First-principles data

crystal  symmetry  theory  static index of refraction (electronic only)  high-frequency dielectric constant ε$_∞$  n(589 nm)  birefringence Δn at long wavelengths  birefringence at 589 nm  Abbe's number
ErBiCl6  C2  r2SCAN+rVV10 shifted to the HSE06 gap  1.91  3.64  1.96  0.062  0.069  24